Computed values

DFT (PBEsol) gives TiTcCoSn (110) (space group F-43m) (8.7 Å slab) a work function of 4.43 eV.
r2SCAN+D3(BJ)-ATM+SOC gives V2Ru (11-20) (space group P-3m1) (8.4 Å slab) a work function of 4.75 eV.